DFT results

At the r²SCAN+rVV10 shifted to the HSE06 gap level, tetragonal Ga1 K1 Po2 (I4/mcm) shows a long-wavelength refractive index of 2.99, an electronic contribution to the dielectric constant of 8.96, a real refractive index (589 nm) of 4.05, a zero-frequency electronic birefringence Δn(0) of 0.386, a refractive-index anisotropy at 589 nm of 0.432 and a photon energy hν at the 1 per micron onset of direct absorption of 1.85 eV.